{"formula": "gas-phase ion-pair dissociation e⁻ + CrOBr3 → CrOBr2⁺ + Br⁻ + e⁻", "xc": "B2GP-PLYP-D3(BJ)//ωB97X-D3(BJ)", "remark": "not checked against measurements; spin-contaminated", "minimum energy thermochemically required for the reaction at 0 K [eV]": 8.84}
{"formula": "free-standing (211) slab of antipolar orthorhombic (Pbca) ZrO2 with 5 cation layers", "case": "Miller indices referred to a 10.1 × 5.3 × 5.1 Å cell, 8 H2O adsorbed per 91 Å² surface cell on each side", "xc": "LDA on r2SCAN+rVV10 geometries", "remark": "not checked against measurements", "ΔE vs. bulk m-phase (P21/c) and free H2O at 0 K [meV per cation]": -172.9, "polymorph energy of the bulk from which the slab was cut, measured from the monoclinic (P21/c) bulk [meV per cation]": 26.4}
{"formula": "4H-CSi", "case": "Y_C defect, 4H polytype, Y displaced from the quasi-cubic C site into a vacancy-interstitial-like configuration, q = +3", "xc": "r2SCAN", "off-centre shift of yttrium relative to the lattice site [Å]": 1.02}
{"formula": "S substituting for Ru at the coincidence interface of RuAl(110) with Ta-terminated WC-type TaN(0001)", "case": "one solute atom per 1.51 nm², matched at 6:10 surface cells, rotated by 24.7°, TaN strained by 1.6% and -0.5%", "xc": "PBEsol", "remark": "the same calculation in r2SCAN missed its lab check; an idealized interface, with no sites tried inside the TaN; the conductor would break within itself first", "Rice-Wang change in work of separation per solute atom, solute on the RuAl fracture surface (negative if embrittling) [eV]": -1.19}
{"formula": "Mo3Al", "sg": "Pm-3n", "case": "jump of one host Mo atom into a neighboring Mo vacancy, 3.03 Å jump with fractional vector -0.25, 0.5, -0.25", "xc": "RPBE", "remark": "not checked against measurements", "migration barrier [eV]": 3.22}
{"formula": "Σ5 (310)[001] symmetric tilt grain boundary in CsCl-type IrAl", "xc": "r2SCAN", "distance from the centre of the largest interstitial void to the nearest atomic nucleus [Å]": 2.25}
{"formula": "the gas-phase reaction CoCl2(tmeda) + H2 → CoHCl(tmeda) + HCl", "case": "tmeda: tetramethylethylenediamine", "xc": "r2SCAN-D4//ωB97M-V", "remark": "not checked against measurements; the saddle lies below the separated products; oxidative addition wasn't searched", "enthalpy of activation at 298 K (one step, relative to separated reactants) [kJ/mol]": 101.1}
{"formula": "amorphous InGaZnO_x (In/Ga/Zn molar ratio 3/1/2)", "case": "In atom (bonded to 6 O at 2.07 to 2.39 Å), pristine structure from quench run 5", "xc": "LAK on r2SCAN geometries", "remark": "such values missed their lab check, which had only other elements; a learned potential made the glass", "quadrupole coupling constant C_Q of ¹¹⁵In [MHz]": -226}